Calculated properties

When beta-Cd3TeO6 is calculated with HSE06 hybrid DFT, the V/N is 14 Å³ per atom.

We ran r²SCAN+rVV10 on SnK2As2 (Ibam, #72) and found that its V/N is 33 Å³ per atom.

When Ni4LuB (P6/mmm, #191) is calculated with r²SCAN+rVV10, the V/N is 12 Å³ per atom.

When MgAg2GeTe4 (I-4, #82) is calculated with r2SCAN meta-GGA, the V/N is 32 Å³ per atom.

When Be7AuMg8Si16P32 (I-4, #82) is calculated with r2SCAN meta-GGA, the V/N is 19 Å³ per atom.

When Pt16O31 (Cm, #8) (ISPIN = 1) is calculated with r2SCAN meta-GGA, the V/N is 11 Å³ per atom.

We ran r²SCANh on TlCu3Se2 (C2/m) and found that its V/N is 20 Å³ per atom.

When W2FeB2 (Immm) is calculated with r2SCAN meta-GGA, the V/N is 10 Å³ per atom.

We ran HSEsol on Nb7FeLi24O32 (R3m, #160) and found that its V/N is 9 Å³ per atom.

When Al9TiTb2 (P4/mmm, #123) is calculated with r2SCAN meta-GGA, the V/N is 18 Å³ per atom.

We ran r²SCAN+rVV10 on In2Ag2GeS6 (Cc, #9) and found that its V/N is 23 Å³ per atom.

When AuCuZr (I4mm, #107) is calculated with r2SCAN meta-GGA, the V/N is 17 Å³ per atom.